[HSEsol] BiTaO4 in Pnna: strong optical absorption onset E_onset at 10 μm⁻¹ = 4.966 eV, power reflection coefficient at 589 nm = 16.91 %, n(589 nm) = 2.397, extinction coefficient κ (λ = 589 nm) = 0.000, n(193 nm) = 2.749, extinction coefficient κ (λ = 193 nm) = 2.047
[PBE0-1/3] ScSiO in R-3m, at the lattice parameters of YSiO: strong optical absorption onset E_onset at 10 μm⁻¹ = 2.629 eV, power reflection coefficient at 589 nm = 30.35 %, n(589 nm) = 3.453, extinction coefficient κ (λ = 589 nm) = 0.002, n(193 nm) = 1.633, extinction coefficient κ (λ = 193 nm) = 2.100
[GW (G0W0 from HSE06)] Li3LaAs2 in P-3m1: strong optical absorption onset E_onset at 10 μm⁻¹ = 1.728 eV, power reflection coefficient at 589 nm = 35.06 %, n(589 nm) = 3.675, extinction coefficient κ (λ = 589 nm) = 0.882, n(193 nm) = 1.748, extinction coefficient κ (λ = 193 nm) = 2.339
[r²SCAN] La3Cu3Sb4 in I-43d, -1.5% biaxial strain in the (110) plane: strong optical absorption onset E_onset at 10 μm⁻¹ = 1.276 eV, power reflection coefficient at 589 nm = 50.14 %, n(589 nm) = 4.320, extinction coefficient κ (λ = 589 nm) = 2.521, n(193 nm) = 1.211, extinction coefficient κ (λ = 193 nm) = 2.203
[r²SCAN] Au4InGaAl2S8 in Amm2: strong optical absorption onset E_onset at 10 μm⁻¹ = 2.529 eV, power reflection coefficient at 589 nm = 25.43 %, n(589 nm) = 3.004, extinction coefficient κ (λ = 589 nm) = 0.286, n(193 nm) = 2.456, extinction coefficient κ (λ = 193 nm) = 1.647
[N12-SX] AuCuBi2O2S2 in P-4m2, at the lattice parameters of AgCuBi2O2S2: strong optical absorption onset E_onset at 10 μm⁻¹ = 2.081 eV, power reflection coefficient at 589 nm = 35.17 %, n(589 nm) = 3.840, extinction coefficient κ (λ = 589 nm) = 0.516, n(193 nm) = 2.475, extinction coefficient κ (λ = 193 nm) = 2.165
[DD-r2SCANH] Na2LiPSe4 in I-4: strong optical absorption onset E_onset at 10 μm⁻¹ = 4.677 eV, power reflection coefficient at 589 nm = 13.84 %, n(589 nm) = 2.185, extinction coefficient κ (λ = 589 nm) = 0.000, n(193 nm) = 2.427, extinction coefficient κ (λ = 193 nm) = 1.358
[GGA-PBEsol] lead magnesium tungstate in P21/c: strong optical absorption onset E_onset at 10 μm⁻¹ = 2.944 eV, power reflection coefficient at 589 nm = 25.32 %, n(589 nm) = 3.026, extinction coefficient κ (λ = 589 nm) = 0.001, n(193 nm) = 2.083, extinction coefficient κ (λ = 193 nm) = 1.740
[r²SCAN] MgCdZnSe3 in P63mc, pressure: 1.5 GPa: strong optical absorption onset E_onset at 10 μm⁻¹ = 3.257 eV, power reflection coefficient at 589 nm = 19.75 %, n(589 nm) = 2.588, extinction coefficient κ (λ = 589 nm) = 0.162, n(193 nm) = 2.413, extinction coefficient κ (λ = 193 nm) = 1.626
[HLE17] HfZrSi2C4 in P3m1: strong optical absorption onset E_onset at 10 μm⁻¹ = 1.355 eV, power reflection coefficient at 589 nm = 28.70 %, n(589 nm) = 2.919, extinction coefficient κ (λ = 589 nm) = 1.008, n(193 nm) = 2.581, extinction coefficient κ (λ = 193 nm) = 2.115
[GGA-PBEsol] antifluorite K2ReCl6 in Fm-3m (remark: not the ground state): strong optical absorption onset E_onset at 10 μm⁻¹ = 2.790 eV, power reflection coefficient at 589 nm = 14.37 %, n(589 nm) = 2.221, extinction coefficient κ (λ = 589 nm) = 0.000, n(193 nm) = 1.957, extinction coefficient κ (λ = 193 nm) = 0.576
[revPBE0] gold(III) chloride in P21/c, under biaxial strain of +2.25% in the (001) plane: strong optical absorption onset E_onset at 10 μm⁻¹ = 3.535 eV, power reflection coefficient at 589 nm = 13.35 %, n(589 nm) = 2.151, extinction coefficient κ (λ = 589 nm) = 0.000, n(193 nm) = 1.538, extinction coefficient κ (λ = 193 nm) = 1.251
[r²SCAN] Ca2OsBiO6 in R-3, -3% biaxial strain in the (0001) plane, other dimensions held: strong optical absorption onset E_onset at 10 μm⁻¹ = 1.690 eV, power reflection coefficient at 589 nm = 20.09 %, n(589 nm) = 2.425, extinction coefficient κ (λ = 589 nm) = 0.639, n(193 nm) = 2.058, extinction coefficient κ (λ = 193 nm) = 1.283
[r²SCAN] alpha-PbO2-type SnO2 in Pbcn, -4.5% biaxial strain in the (100) plane: strong optical absorption onset E_onset at 10 μm⁻¹ = 4.388 eV, power reflection coefficient at 589 nm = 11.82 %, n(589 nm) = 2.048, extinction coefficient κ (λ = 589 nm) = 0.000, n(193 nm) = 2.234, extinction coefficient κ (λ = 193 nm) = 0.490 [experimental value: unstrained SnO2 (tetragonal, P42/mnm): refractive index = 1.997 (293 K)]
[TASK] silica in P6322, -1.6% [11-20] uniaxial strain: strong optical absorption onset E_onset at 10 μm⁻¹ = 10.84 eV, power reflection coefficient at 589 nm = 2.442 %, n(589 nm) = 1.370, extinction coefficient κ (λ = 589 nm) = 0.000, n(193 nm) = 1.426, extinction coefficient κ (λ = 193 nm) = 0.000 [experimental value: unstrained SiO2 (phase not stated): refractive index = 1.55 (average index)]
[rev-vdW-DF2] Hf2TiS6 in R-3, pressure: 2 GPa: strong optical absorption onset E_onset at 10 μm⁻¹ = 1.208 eV, power reflection coefficient at 589 nm = 44.87 %, n(589 nm) = 3.410, extinction coefficient κ (λ = 589 nm) = 2.301, n(193 nm) = 2.191, extinction coefficient κ (λ = 193 nm) = 1.755
[GGA-PBEsol] KNiGaF6 in P312: strong optical absorption onset E_onset at 10 μm⁻¹ = 4.953 eV, power reflection coefficient at 589 nm = 3.939 %, n(589 nm) = 1.495, extinction coefficient κ (λ = 589 nm) = 0.002, n(193 nm) = 1.651
[vdW-DF2] C6H4N2S4 in P21/c: strong optical absorption onset E_onset at 10 μm⁻¹ = 0.369 eV, power reflection coefficient at 589 nm = 20.20 %, n(589 nm) = 1.568, extinction coefficient κ (λ = 589 nm) = 1.125, n(193 nm) = 1.433, extinction coefficient κ (λ = 193 nm) = 0.460
[GGA-PBEsol] cadmium hexafluorozirconate in Cmme (remark: doubtful: two programs disagree under PBEsol): strong optical absorption onset E_onset at 10 μm⁻¹ = 5.885 eV, extinction coefficient κ (λ = 193 nm) = 0.267
[r²SCAN] ordered Al0.75In0.25PS3Se in P1: strong optical absorption onset E_onset at 10 μm⁻¹ = 3.405 eV, power reflection coefficient at 589 nm = 19.09 %, n(589 nm) = 2.551, extinction coefficient κ (λ = 589 nm) = 0.000, n(193 nm) = 2.257, extinction coefficient κ (λ = 193 nm) = 1.494
[HSE] NaLi2AcP2 in P-3m1: strong optical absorption onset E_onset at 10 μm⁻¹ = 2.203 eV, power reflection coefficient at 589 nm = 31.61 %, n(589 nm) = 3.530, extinction coefficient κ (λ = 589 nm) = 0.351, n(193 nm) = 2.125, extinction coefficient κ (λ = 193 nm) = 2.358
[r²SCAN] ScGeNO2 in Imma: strong optical absorption onset E_onset at 10 μm⁻¹ = 3.182 eV, power reflection coefficient at 589 nm = 20.41 %, n(589 nm) = 2.647, extinction coefficient κ (λ = 589 nm) = 0.048, n(193 nm) = 2.332, extinction coefficient κ (λ = 193 nm) = 1.278
[LAK] In3Al3As5Sb in P3m1: strong optical absorption onset E_onset at 10 μm⁻¹ = 2.510 eV, power reflection coefficient at 589 nm = 31.17 %, n(589 nm) = 3.511, extinction coefficient κ (λ = 589 nm) = 0.236, n(193 nm) = 1.299, extinction coefficient κ (λ = 193 nm) = 2.561
[DD-r2SCANH] SrPbZn2O2S2 in P3m1, -2.4% [11-20] uniaxial strain: strong optical absorption onset E_onset at 10 μm⁻¹ = 4.402 eV, power reflection coefficient at 589 nm = 16.01 %, n(589 nm) = 2.334, extinction coefficient κ (λ = 589 nm) = 0.000, n(193 nm) = 2.599, extinction coefficient κ (λ = 193 nm) = 0.983
[B3LYP] CsPbI3 in Cmcm: strong optical absorption onset E_onset at 10 μm⁻¹ = 3.708 eV, power reflection coefficient at 589 nm = 14.25 %, n(589 nm) = 2.213, extinction coefficient κ (λ = 589 nm) = 0.000, n(193 nm) = 1.105, extinction coefficient κ (λ = 193 nm) = 1.079 [experimental value: CsPbI3 (phase not stated): refractive index = 2.46 (at 435 nm)]
[B1WC] SnSeTe in I212121: strong optical absorption onset E_onset at 10 μm⁻¹ = 2.523 eV, power reflection coefficient at 589 nm = 26.82 %, n(589 nm) = 3.148, extinction coefficient κ (λ = 589 nm) = 0.005, n(193 nm) = 1.915, extinction coefficient κ (λ = 193 nm) = 1.931
[r²SCAN] MgGeS3 in Pnma: strong optical absorption onset E_onset at 10 μm⁻¹ = 1.419 eV, power reflection coefficient at 589 nm = 37.06 %, n(589 nm) = 3.425, extinction coefficient κ (λ = 589 nm) = 1.480, n(193 nm) = 2.278, extinction coefficient κ (λ = 193 nm) = 2.155
[r2SCAN+rVV10] AgBC4N4 in P-43m, +1.6% biaxial strain in the (001) plane, other dimensions held: strong optical absorption onset E_onset at 10 μm⁻¹ = 4.745 eV, power reflection coefficient at 589 nm = 5.816 %, n(589 nm) = 1.636, extinction coefficient κ (λ = 589 nm) = 0.000, n(193 nm) = 1.654, extinction coefficient κ (λ = 193 nm) = 0.009
[r²SCAN] double perovskite Ba2YSbO6: strong optical absorption onset E_onset at 10 μm⁻¹ = 5.761 eV, power reflection coefficient at 589 nm = 11.34 %, n(589 nm) = 2.016, extinction coefficient κ (λ = 589 nm) = 0.000, n(193 nm) = 2.855, extinction coefficient κ (λ = 193 nm) = 0.725
[r²SCAN] Ca2Ga2O5 in Ima2, -2.4% uniaxial strain along [010]: strong optical absorption onset E_onset at 10 μm⁻¹ = 4.905 eV, power reflection coefficient at 589 nm = 10.07 %, n(589 nm) = 1.929, extinction coefficient κ (λ = 589 nm) = 0.000, n(193 nm) = 2.353, extinction coefficient κ (λ = 193 nm) = 0.397
[HSE] CuCNSe in P63mc, at the lattice parameters of CuCNS: strong optical absorption onset E_onset at 10 μm⁻¹ = 4.130 eV, power reflection coefficient at 589 nm = 15.68 %, n(589 nm) = 2.311, extinction coefficient κ (λ = 589 nm) = 0.000, n(193 nm) = 1.781, extinction coefficient κ (λ = 193 nm) = 1.238
[GW (G0W0 from r2SCAN)] Hf2TeSeH2Br2 in Pm: strong optical absorption onset E_onset at 10 μm⁻¹ = 3.030 eV, power reflection coefficient at 589 nm = 23.87 %, n(589 nm) = 2.910, extinction coefficient κ (λ = 589 nm) = 0.000, n(193 nm) = 2.448, extinction coefficient κ (λ = 193 nm) = 1.979